Calculated properties

formula & functional & remark & ΔE_c (ZnTe0.6875S0.3125 relative to InP) [eV] \\
\hline
InP/ZnTe0.6875S0.3125 heterojunction, coherently strained to (110)-oriented InP & HSE06 + spin-orbit coupling & this method failed a lab check: barrier for electrons & 0.532 \\